Computed values

Formula  Space group  Theory  Formation energy [eV/atom]
In3GaP4  Cm  MACE-MPA-0 (machine-learned potential)  -0.3